Calculated properties

[LAK on r²SCAN geometries] amorphous InGaZnO4 (cooled at 3 K/ps), O atom (of a hydroxyl; neighbours Ga at 1.97 Å (which has 4 O), In at 2.19 Å (6 O); H at 0.969 Å; 0.97 Å from the defect) at interstitial H (charge -1; as a hydroxyl; nearest metals Ga at 2.4 Å, Ga at 2.5 Å, Zn at 2.5 Å, Ga at 2.8 Å and In at 2.8 Å) (remark: such values missed their lab check; a learned potential made the glass; the structure isn't a minimum in HSE06; metals trap two of the electrons, and in HSE06 such forms are almost never as stable as charge +1; includes a lasting rearrangement of the glass): nuclear quadrupole coupling constant C_Q of ¹⁷O = -6.79 MHz, electric field gradient asymmetry parameter = 0.64